Ga2O3 in the amorphous state, H atom (neighbours Ga at 1.71 Å (which has 4 O), Ga at 1.82 Å (4 O); nearest O at 2.64 and 2.65 Å) at an O vacancy holding two H (charge +2; as one H on metal and a hydroxyl; the missing O was bonded to 3 Ga; nearest metals Ga at 1.8 Å, Ga at 1.9 Å, Ga at 2.4 Å, Ga at 3.1 Å and Ga at 3.5 Å)
functional: LAK on r2SCAN geometries
remark: such values missed their lab check, which had only other elements; a learned potential made the glass
nuclear quadrupole coupling constant C_Q of ²H: 0.062 MHz
quadrupole asymmetry parameter η: 0.39

C in Fd-3m, in compression along [110], other stresses relaxed
functional: r2SCAN meta-GGA
stored elastic energy at 12% strain in compression: 396.0 meV atom⁻¹
stored elastic energy at 14% strain in compression: 563.0 meV atom⁻¹
stored elastic energy at 16% strain in compression: 768.1 meV atom⁻¹
stored elastic energy at 18% strain in compression: 1015.7 meV atom⁻¹
stored elastic energy at 20% strain in compression: 1308.2 meV atom⁻¹
stored elastic energy at 22% strain in compression: 1641.7 meV atom⁻¹

monoclinic ZrO2, calcium substitutional on zirconium, N↑ − N↓ equivalent to 0 μB at q = 0 and 1 μB at q = -1
functional: HSE06 hybrid DFT
remark: one charge is never the lowest (negative U); the carrier changes its orbital on the way; one vibration describes it poorly; from an extrapolated curve; such barriers missed their lab check, and real ones can be far lower
classical barrier for electron capture at charge state 0 (configuration-coordinate diagram): 0.04 eV
Marcus barrier for electron capture in charge state 0: 0.01 eV

first transition state in the aqueous cleavage of the Si-O bond of SiF3-OSO2OH (a cluster model of SiO2 in sulfuric acid) by H3PO4, 3 further explicit waters, etchant at 1 mol/L, associative path; at this point: Si-O forms
functional: ωB97M-V/SMD//B3LYP-D4
Si-O Wiberg bond order (bond to the leaving group): 0.70
q_IAO(central Si): 2.08 e
IAO atomic charge on the departing O atom: -0.95 e
WBI of the forming Si–O bond: 0.22

Mn/AlN(10-10) (single adatom, bare surface)
functional: transition-state theory on HSE06//r2SCAN+rVV10 with r2SCAN+rVV10's prefactor
remark: the same calculation in r2SCAN+rVV10 missed its lab check on barriers
site-to-site jump frequency per path along the easiest direction at 25 °C: 660000 s⁻¹
site-to-site jump frequency per path along the easiest direction at 100 °C: 1.4e+07 s⁻¹
site-to-site jump frequency per path along the easiest direction at 250 °C: 4.5e+08 s⁻¹
site-to-site jump frequency per path along the easiest direction at 400 °C: 3.1e+09 s⁻¹

gas-phase electron-impact dissociative ionization e + GaF2(NH2) → GaF2⁺ + NH2 + 2e
functional: r2SCAN-D4//ωB97X-D3(BJ)
remark: not checked against measurements
minimum energy thermochemically required for the reaction at 0 K: 12.86 eV

gaseous CFClI, name: chlorofluoroiodomethyl radical
functional: ωB97M-V//ωB97X-D3(BJ)
hole-orbital RMS radius (vertical ionisation): 1.7 Å

a stack of α-In2Se3-type In2S3 (fourfold side down), α-In2Se3-type In2S3 (fourfold side up) and α-In2Se3-type In2S3 (fourfold side up) (bottom to top) in AbBcA BaCcB CbAaC stacking, sites lettered from the bottom, anions in capitals
functional: r2SCAN+rVV10
remark: not checked against measurements
lattice const. (fixed to the 1L value): 3.868 Å
magnitude of the electrostatic potential step across a lone α-In2Se3-type In2S3 layer on this lattice: 1.64 V